Simulation summary

| Compound | Symmetry | System | Functional | Remark | Result |
|---|---|---|---|---|---|
| chalcopyrite CuGaSe2 | I-42d | +1.6% biaxial strain in the (110) plane, other dimensions held | DFT-r2SCAN | - | median energy of optical transitions 3.954 eV; ΔE vs. the undeformed cell 5.417 meV per atom; ⟨σ∥⟩ (tension positive) 2.467 GPa |
| chalcopyrite CuBSe2 | I-42d | - | DFT-r2SCAN | - | median energy of optical transitions 5.032 eV |
| chalcopyrite-type CuPN₂ | - | +1.2% isotropic strain within the (001) plane | DFT-PBEsol | - | median energy of optical transitions 7.159 eV; ΔE vs. the undeformed cell 2.025 meV per atom; ⟨σ∥⟩ (tension positive) 3.324 GPa |
| tetragonal CO₂ | P4₂/mnm, #136 | external pressure of 4 GPa | DSH | doubtful: the result may have an error that comes from the set-up or the analysis | median energy of optical transitions 16.07 eV |
| alpha-Li₃N | - | - | DFT-HSE06 | - | median energy of optical transitions 4.962 eV; structural energy difference relative to the Pm3̄m form -6.12 meV per atom |
| tetragonal LiYO₂ (lithium yttrium oxide) | P4/nmm, #129 | - | MGGAC | - | median energy of optical transitions 9.926 eV |
| tetragonal PbSe (lead selenide) | I4/mmm, #139 | - | r2SCAN+rVV10 | - | median energy of optical transitions 3.091 eV |
| alpha-SeO₂ | - | - | rev-vdW-DF2 | - | median energy of optical transitions 6.203 eV |
| Al2B6N5P3 | P3m1 | -2% uniaxial strain along [1-100] | DFT-r2SCAN | - | median energy of optical transitions 7.732 eV; ΔE vs. the undeformed cell 4.730 meV per atom; uniaxial stress σ (positive in tension) -8.172 GPa |
| orthorhombic BiCl₃ (bismuth chloride) | Pmmn, #59 | - | optPBE-vdW | - | median energy of optical transitions 5.160 eV |
| YWAs3 | P21/m | -1% biaxial strain in the (001) plane | MVS | - | median energy of optical transitions 1.438 eV |
| monoclinic Sn₃PbO₈ (tin lead oxide) | Pm, #6 | -2% isotropic strain within the (001) plane | DFT-r2SCAN | - | median energy of optical transitions 8.020 eV; ΔE vs. the undeformed cell 4.927 meV per atom; ⟨σ∥⟩ (tension positive) -3.056 GPa |